Simulation summary

When a •N≡Ga2Al dangling bond with an added F, near the interface of SiO<sub>2</sub> on polar-face Al<sub>0.25</sub>Ga<sub>0.75</sub>N (1.1 Å inside Al<sub>0.25</sub>Ga<sub>0.75</sub>N from interface 2, SiO<sub>2</sub>/Al<sub>0.25</sub>Ga<sub>0.75</sub>N on the (000-1) N face) is calculated with r²SCAN (remark: one site in one model; a lower structure may be missing; the passivant doesn't stay bonded at the defect; the defect moves or rebonds away from this site; the same calculation in HSE06 missed its lab check), the transition level above valence band of Al0.25Ga0.75N (0/-1) is 1.35 eV and the transition level above valence band of Al0.25Ga0.75N (-1/-2) is 1.85 eV.
We ran r²SCAN on a •N≡Al3 dangling bond with the N replaced by Se, near the interface of Al<sub>2</sub>O<sub>3</sub> on Al<sub>0.25</sub>Ga<sub>0.75</sub>N(0001) (1.3 Å inside Al<sub>0.25</sub>Ga<sub>0.75</sub>N from interface 2, Al<sub>2</sub>O<sub>3</sub>/Al<sub>0.25</sub>Ga<sub>0.75</sub>N on the (000-1) N face) (remark: one site in one model; a metastable level in HSE06; the carrier is trapped on other atoms nearby; the same calculation in HSE06 missed its lab check) and found that its transition level above valence band of Al0.25Ga0.75N (+1/0) is 0.12 eV.